Formula	Symmetry	Theory	Result	observed
C12H14N2O2Se4	P21/c, no. 14	HSE06+D3	density 2.175 g/cm³; mean distance to the nearest neighbour 1.239 Å; lattice constant a 14.00 Å; lattice constant b 8.397 Å; lattice constant c 7.138 Å; β of the conventional cell 103.7 °	-
Co2IrZr3	P-3m1, no. 164	GGA-PBEsol	density 9.927 g/cm³; mean distance to the nearest neighbour 2.716 Å; lattice constant a 4.519 Å; lattice constant c 11.04 Å; mean distance from the Zr site to its first shell of neighbours 2.903 Å	-
ScInSn	Cmcm	r²SCAN	density 6.628 g/cm³; mean distance to the nearest neighbour 3.013 Å; lattice constant a 4.284 Å; lattice constant b 15.46 Å; lattice constant c 4.213 Å; mean distance from the Sc site to its 12 nearest neighbours 3.221 Å	-
Ga3BN2As2	Pm	r²SCAN	density 5.699 g/cm³; mean distance to the nearest neighbour 1.911 Å; lattice constant a 4.882 Å; lattice constant b 3.441 Å; lattice constant c 6.901 Å; β of the conventional cell 91.04 °	-
N2PbSiZr4	P2/m, no. 10	GGA-PBEsol	density 7.880 g/cm³; mean distance to the nearest neighbour 2.387 Å; lattice constant a 5.603 Å; lattice constant b 3.259 Å; lattice constant c 7.614 Å; β of the conventional cell 107.8 °	-
FeRhZr2	Cmmm, no. 65	r²SCAN	density 8.287 g/cm³; mean distance to the nearest neighbour 2.794 Å; lattice constant a 6.507 Å; lattice constant b 12.93 Å; lattice constant c 3.250 Å; mean distance from the Fe site to its 8 nearest neighbours 2.790 Å	-
rock-salt ScBi	Fm-3m	GGA-PBEsol	density 8.055 g/cm³; mean distance to the nearest neighbour 2.969 Å; lattice constant a 5.938 Å; mean distance from the Sc site to its 6 nearest neighbours 2.969 Å	a = 5.95 Å (NaCl type)
MnTiCl6	R-3	r²SCAN	density 2.893 g/cm³; mean distance to the nearest neighbour 2.374 Å; lattice constant a 6.133 Å; lattice constant c 16.68 Å; mean distance from the Cl site to its 2 nearest neighbours 2.435 Å	-
AlCu5Ir	R3m, no. 160	r²SCAN	density 10.21 g/cm³; mean distance to the nearest neighbour 2.546 Å; lattice constant a 2.643 Å; lattice constant c 43.34 Å; mean distance from the Ir site to its 12 nearest neighbours 2.643 Å	-
Co4InNi5	P4/mmm, no. 123	GGA-PBEsol	density 9.408 g/cm³; mean distance to the nearest neighbour 2.459 Å; lattice constant a 2.566 Å; lattice constant c 17.26 Å; mean distance from the Ni site to its 12 nearest neighbours 2.527 Å	-
O3Sb2	Cmcm, no. 63	rev-vdW-DF2	density 5.654 g/cm³; mean distance to the nearest neighbour 2.079 Å; lattice constant a 3.352 Å; lattice constant b 12.63 Å; lattice constant c 16.18 Å; shortest distance from Sb to another atom 1.951 Å	O3Sb2 (phase not stated): density = 5.5 g/cm³
ordered In0.5Al1.5NAs	Cmm2, no. 35	GGA-PBEsol	density 4.618 g/cm³; mean distance to the nearest neighbour 2.096 Å; lattice constant a 6.534 Å; lattice constant b 7.658 Å; lattice constant c 5.369 Å; mean distance from the Al site to its 2 nearest neighbours 1.912 Å	-
Cu14MoV	Imm2, no. 44	r²SCAN	density 8.935 g/cm³; mean distance to the nearest neighbour 2.546 Å; lattice constant a 5.135 Å; lattice constant b 8.401 Å; lattice constant c 8.931 Å; mean distance from the Cu site to its 12 nearest neighbours 2.572 Å	-
AsBBaS4	C2/m, no. 12	HSE	density 3.205 g/cm³; mean distance to the nearest neighbour 2.096 Å; lattice constant a 16.07 Å; lattice constant b 6.107 Å; lattice constant c 7.582 Å; β of the conventional cell 102.0 °	-
SeTe2Ti3	R32, no. 155	GGA-PBEsol	density 6.902 g/cm³; mean distance to the nearest neighbour 2.680 Å; lattice constant a 6.124 Å; lattice constant c 10.62 Å; mean distance from the Ti site to its 6 nearest neighbours 2.703 Å	-
BaBiCu2Sb	Pmmn, no. 59	r²SCAN	density 8.022 g/cm³; mean distance to the nearest neighbour 2.840 Å; lattice constant a 4.749 Å; lattice constant b 4.762 Å; lattice constant c 10.89 Å; mean distance from the Cu site to its first shell of neighbours 2.864 Å	-
CaLaAgSSe2	Cmcm	GGA-PBEsol	density 5.471 g/cm³; mean distance to the nearest neighbour 2.678 Å; lattice constant a 4.112 Å; lattice constant b 13.13 Å; lattice constant c 10.72 Å; mean distance from the Ag site to its 4 nearest neighbours 2.563 Å	-
Sc3Hf2TaCo6	Cmmm	r²SCAN	density 9.153 g/cm³; mean distance to the nearest neighbour 2.670 Å; lattice constant a 4.435 Å; lattice constant b 13.31 Å; lattice constant c 6.308 Å; mean distance from the Co site to its 12 nearest neighbours 2.844 Å	-
CHf3Mg	Pm-3m, no. 221	r²SCAN	density 10.33 g/cm³; mean distance to the nearest neighbour 2.444 Å; lattice constant a 4.513 Å; mean distance from the Hf site to its 2 nearest neighbours 2.257 Å	-
Hg2PbSiAs4	I-42m	r²SCAN	density 7.161 g/cm³; mean distance to the nearest neighbour 2.495 Å; lattice constant a 5.990 Å; lattice constant c 12.10 Å; mean distance from the Pb site to its 4 nearest neighbours 2.788 Å	-
Hg4Se2STe	I-42m	r²SCAN	density 7.723 g/cm³; mean distance to the nearest neighbour 2.640 Å; lattice constant a 6.226 Å; lattice constant c 12.43 Å; mean distance from the Hg site to its 4 nearest neighbours 2.697 Å	-
PuCo3C	Pm-3m	GGA-PBEsol	density 12.41 g/cm³; mean distance to the nearest neighbour 2.095 Å; lattice constant a 3.869 Å; mean distance from the Co site to its 2 nearest neighbours 1.935 Å	-
D022 Ni3V	-	GGA-PBEsol	density 8.758 g/cm³; mean distance to the nearest neighbour 2.461 Å; lattice constant a 3.480 Å; lattice constant c 7.107 Å; mean distance from the Ni site to its 12 nearest neighbours 2.478 Å	a = 3.55 Å (TiAl3 type (DO22))
ordered Cd0.6Mg0.4S0.6Te0.4	I-4m2, no. 119	GGA-PBEsol	density 4.437 g/cm³; mean distance to the nearest neighbour 2.572 Å; lattice constant a 4.301 Å; lattice constant c 29.83 Å; mean distance from the Mg site to its 4 nearest neighbours 2.618 Å	-